First-principles data

Task: estimate the WC result for a neutral Si-on-Mg antisite in MgCu2SiS2Se2 (space group C2) (32-atom cell).
Answer: calculated gap between filled and empty levels 0.072 eV

Task: estimate the vdW-DF-cx result for a (11-20) film of CaCu2Al (about 10 Å thick, with Ga for the outermost Al).
Answer: work function 3.5 eV

Q: What does rVV10 give for Te<sub>2</sub>Se (space group R3m) (remark: doubtful)?
A: The hole mass (harmonic mean over directions) is 0.282 m_e.

Task: estimate the DFT (PBEsol) result for Hf on the Nb site in NbTaCr<sub>2</sub>C<sub>4</sub> (space group R-3m) (1-in-4 replacement).
Answer: lattice constant a 3.054 Å, lattice constant c 28.84 Å, mean distance from the doped site to its 6 nearest neighbours 2.232 Å and change in volume per atom -0.321 %

Q: What does DFT (PBEsol) give for the (0001) surface of TiCoO<sub>3</sub> (space group R-3) (4.6 Å slab)?
A: The work function is 5.4 eV.

Task: estimate the EAM (force field) result for the (101) surface of Co<sub>3</sub>Fe<sub>4</sub> (space group I4/mmm) (8.3 Å slab).
Answer: surface energy 2.0 J/m2

Task: estimate the r2SCAN meta-GGA result for the (100) surface of AlZnLa (space group Imm2) (4.6 Å slab).
Answer: work function 3.5 eV

Q: What does DFT-LDA give for the (110) surface of CaRb<sub>2</sub>Br<sub>4</sub> (space group C2/m) (8.2 Å slab)?
A: The ionization energy is 6.6 eV.

Task: estimate the rVV10 result for a two-dimensional crystal of TaHfSe<sub>2</sub>Te<sub>2</sub> (space group P2/m) (thickness 1 layer).
Answer: work function 4.7 eV

Q: What does HSE06 hybrid DFT give for Bi on the Te site (next to 1 Ag, 1 Cu and 2 In) in In<sub>4</sub>CuAg<sub>3</sub>Te<sub>8</sub> (space group P-4) (1-in-16 replacement)?
A: The substitution energy is 1.6 eV.

Q: What does HSE06 hybrid DFT give for a two-dimensional crystal of AgSbGa<sub>2</sub>S<sub>5</sub>?
A: The calculated gap between filled and empty levels is 0.095 eV.

Task: estimate the PET-OMat-S (machine-learned potential) result for the (001) surface of B20 NiSi (space group P2<sub>1</sub>3) (4.5 Å slab).
Answer: surface energy 0.9 J/m2

Q: What does PBEsol+DMFT give for GaAl<sub>3</sub>Ru<sub>4</sub>Mn<sub>4</sub>Nb<sub>4</sub> (space group P-43m)?
A: The largest lasting moment of a d shell in the paramagnet is 1.118 μB, the largest instantaneous moment of a d shell is 2.180 μB and the mass enhancement of the quasiparticles is 1.856.

Task: estimate the DFT (PBEsol) result for Pd<sub>3</sub>MgSr<sub>3</sub> (space group Cmcm).
Answer: density of states within about 0.4 eV of the Fermi level 0.438 states/eV per atom, shear modulus (Hill average) 22.67 GPa, Young's modulus (Hill average) 58.79 GPa, Poisson's ratio (Hill average) 0.297, longitudinal speed of sound in a polycrystal 3.714 km/s and transverse speed of sound in a polycrystal 1.997 km/s

Task: estimate the r2SCAN meta-GGA result for C substituting for B (site 1 of 3) in NbW2MoB4 (space group Amm2) (1 in 12).
Answer: density of states within about 0.4 eV of the Fermi level 0.369 states/eV per atom

Q: What does WC give for the (101) surface of bct Sn (space group I4/mmm) (10.3 Å film) (remark: doubtful: it includes the strain energy of another functional's geometry)?
A: The surface energy is 0.5 J/m2.
In the lab, Sn (I41/amd) shows a mean surface energy of 0.685 J/m² (at the melting point).

Task: estimate the r2SCAN meta-GGA result for a neutral N vacancy (next to 5 Ti and 1 V) in Ti2VCN2 (space group I4mm) (30-atom cell).
Answer: density of states within about 0.4 eV of the Fermi level 0.451 states/eV per atom

Q: What does PET-MAD-S 1.6 (machine-learned potential) give for a neutral Zn vacancy in Ti2ZnGa (space group P4/mmm) (32-atom cell, from the pure elements)?
A: The defect formation energy is 2.0 eV.

Q: What does DFT (PBEsol) give for the (110) surface of CuAg<sub>4</sub> (space group P4/mmm) (4.0 Å slab)?
A: The surface energy is 1.2 J/m2.

Task: estimate the DFT-LDA result for Cl on the Br site in KIBr<sub>2</sub> (space group R-3m) (1-in-14 replacement).
Answer: calculated widest gap near the Fermi level 1.494 eV and calculated gap between filled and empty levels 1.494 eV

Q: What does rVV10 give for VSe<sub>2</sub> (space group Cmce)?
A: The lattice constant a is 3.389 Å, the lattice constant b is 5.850 Å, the lattice constant c is 25.45 Å, the density is 5.499 g/cm³, the mean distance to the nearest neighbour is 2.524 Å and the mean spacing of the layers is 6.363 Å.

Q: What does optB88-vdW give for ZrPdAs<sub>2</sub> (space group P4/nmm)?
A: The calculated band gap is 0.0 eV.

Task: estimate the EAM (force field) result for NiPd<sub>2</sub>Co (space group R3m).
Answer: shear modulus (Hill average) 57.48 GPa, Young's modulus (Hill average) 155.3 GPa, elastic constant C11 266.5 GPa, elastic constant C12 134.4 GPa, elastic constant C13 118.0 GPa and elastic constant C33 287.0 GPa

Task: estimate the r2SCAN meta-GGA result for Cu<sub>2</sub>PtMn (space group I4/mmm).
Answer: density of states within about 0.2 eV of the Fermi level 0.340 states/eV per atom, mean Fermi velocity 7.043 10⁵ m/s, spin polarisation near the Fermi level -21.09 % and largest spin moment on one atom 4.071 μB

Task: estimate the r2SCAN meta-GGA result for Ga<sub>5</sub>AgMg<sub>4</sub> (space group P4/mmm).
Answer: volume 18 Å³/atom

Task: estimate the vdW-DF2 result for Fe2Si (space group P4/mmm).
Answer: net moment 0.8 μB/atom

Task: estimate the r2SCAN+SOC result for Pt on the Rh site in ZnRh<sub>2</sub>Ta (space group I4/mmm) (1-in-16 replacement).
Answer: density of states within about 0.4 eV of the Fermi level 0.322 states/eV per atom

Q: What does rVV10 give for a sheet of Hf2Pt2S3Se5 (space group Cm) (1 layer)?
A: The energy of formation is -0.7 eV/atom.

Q: What does DFT (PBEsol) give for Co on the Zr site (3-fold site) in hexagonal ZrO (1-in-18 replacement)?
A: The density of states within about 0.4 eV of the Fermi level is 0.248 states/eV per atom.

Task: estimate the HSE06 hybrid DFT result for Cu4Zn2Si2Te7Se (space group P1).
Answer: density 5.600 g/cm³, mean distance to the nearest neighbour 2.518 Å, lattice constant a 7.258 Å, lattice constant b 7.259 Å, lattice constant c 8.411 Å and mean distance from Te to its 4 nearest neighbours 2.585 Å

Q: What does r2SCAN meta-GGA give for AlBa<sub>3</sub>O (space group Pm-3m)?
A: The calculated band gap is 0.0 eV.

Q: What does r2SCAN meta-GGA give for As substituting for S (next to 3 Sn) in ZrSn3S4Se4 (space group C2/m) (1 in 8)?
A: The substitution energy is 1.6 eV.